First-principles data

At the HSE level, TiNb2NiSi4 [No. 6] (in the TiW2NiSi4 lattice) shows a density of states within about 0.2 eV of the Fermi energy of 0.252 states/eV per atom.
At the GGA-PBEsol level, Fe4CoPd2Ni [No. 139] shows a density of states within about 0.2 eV of the Fermi energy of 0.786 states/eV per atom, a near-EF spin polarization of -58.78 %, a maximum site-projected spin moment of 2.727 μB, a magnetocrystalline anisotropy energy (MAE, easy axis positive) of 0.004 meV per atom, a magnetocrystalline anisotropy energy per unit volume (positive values favor an easy axis) of 0.056 MJ/m³ and an atomic orbital magnetic moment (most magnetic element) of 0.057 μB.
At the GGA-PBEsol level, CrPb4S2Te3 [No. 107] shows a density of states within about 0.2 eV of the Fermi energy of 0.211 states/eV per atom, a near-EF spin polarization of 66.71 % and a maximum site-projected spin moment of 3.633 μB.
According to PBEsol+SOC, CePtPO [P4/nmm] has a density of states within about 0.2 eV of the Fermi energy of 1.173 states/eV per atom.
At the GGA-PBEsol level, Ni2AuIn4 [R-3m] shows a density of states within about 0.2 eV of the Fermi energy of 0.469 states/eV per atom, a modulus of rigidity (Hill average) of 29.12 GPa, a VRH Young's modulus of 79.29 GPa, a VRH Poisson's ratio of 0.361, a longitudinal sound velocity vl (polycrystalline) of 3.758 km s⁻¹ and a shear sound speed (polycrystalline) of 1.752 km s⁻¹.
According to GGA-PBEsol, CrFe2S4 [No. 8] has a density of states within about 0.2 eV of the Fermi energy of 0.630 states/eV per atom, a near-EF spin polarization of 10.09 % and a maximum site-projected spin moment of 1.236 μB.
According to LDA, FeCo2Rh [No. 119] (in the FeIr2Rh lattice) has a density of states within about 0.2 eV of the Fermi energy of 1.433 states/eV per atom, an average Fermi velocity of 2.329 10⁵ m/s, a near-EF spin polarization of -40.88 %, a maximum site-projected spin moment of 2.771 μB, a magnetocrystalline anisotropy energy (MAE, easy axis positive) of 0.045 meV per atom and a magnetocrystalline anisotropy energy per unit volume (positive values favor an easy axis) of 0.557 MJ/m³.
At the LAK level, IrNiCu3Al5 [Cm] shows a density of states within about 0.2 eV of the Fermi energy of 0.298 states/eV per atom.
According to SOGGA, Fe3Ni [No. 71] has a density of states within about 0.2 eV of the Fermi energy of 1.074 states/eV per atom, an average Fermi velocity of 2.558 10⁵ m/s, a near-EF spin polarization of -47.10 % and a maximum site-projected spin moment of 2.552 μB.
At the WC level, Fe5CoNi [No. 8] (ε_biax = -4.5% in the (100) plane) shows a density of states within about 0.2 eV of the Fermi energy of 1.000 states/eV per atom, a near-EF spin polarization of -50.43 % and a maximum site-projected spin moment of 2.606 μB.
At the WC level, HfRu3C [No. 221] (ε_biax = +1.6% in the (110) plane) shows a density of states within about 0.2 eV of the Fermi energy of 0.304 states/eV per atom, a strain energy of 11.38 meV per atom and a half-trace of the in-plane stress tensor (compression negative) of 8.513 GPa.
At the AM05+SOC level, Cs2KNiF6 [No. 225] shows a density of states within about 0.2 eV of the Fermi energy of 0.537 states/eV per atom, a maximum site-projected spin moment of 0.759 μB and a maximum absolute site-resolved orbital moment m_orb of 0.058 μB.